First-principles data

At the the study of doping limits (r²SCAN+rVV10, against HSE06's band edges) level, BaAl2Sb2O7 (No. 155) shows an E_CBM − E_pin for n-type doping of 0.72 eV.